Simulation summary

freestanding anatase (I41/amd) TiO₂ (101) slab with 6 cation layers, 2×1, no adsorbates, 2 Sc_Ti + 1 V_O / 39 Å², dopants mid-film by LDA on r2SCAN+rVV10 geometries (remark: not checked against measurements) → solution energy (taking up bixbyite Sc2O3 and giving off rutile TiO2) 1.023 eV per Sc, absolute change on doping in the vacuum-level difference between the two faces 0.20 eV